- a-Al2O3 (7.2 OH/nm²), reaction Mo(MeCp)(CO)2(NO) → Mo(MeCp)(CO)(NO)* + CO (Mo(MeCp)(CO)2(NO) = dicarbonyl(methylcyclopentadienyl)(nitrosyl)molybdenum) at a full inhibitor layer of aniline (bound by aniline + OH* → C6H6N* + H2O; 4.5 per nm²), less one molecule per cell,, 1.11 nm² supercell, gas pressure 10 Pa: transition-state theory on HSE06-D3(BJ)//r2SCAN+rVV10 (remark: not checked against measurements; a higher saddle may lie on the way; from a constrained structure, not a true saddle; one patch of a glass that a learned potential made; the constraint may raise the top; the slab has a lower form; the true top may be higher; with estimated vibrations) log10 of the net rate per site in s⁻¹ at 150 °C, ignoring competing reactions -38.9, log10 of the net rate per site in s⁻¹ at 250 °C, ignoring competing reactions -32.0, log10 of the net rate per site in s⁻¹ at 350 °C, ignoring competing reactions -27.3
- a free-standing (011) film of 8 cation layers cut from polar orthorhombic (Pca21) HfO2, polar axis c, with 1 HCl taken up on each face per 37 Å² cell: r2SCAN+rVV10 (remark: not checked against measurements; it may have no barrier to the lower form; sensitive to the arrangement of H; only metastable; the k-mesh can miss a band edge) electron affinity from the bulk CBM at the positive polar surface 2.20 eV, electron affinity E_vac − EC (bulk EC, surface with negative bound polarization charge) 4.52 eV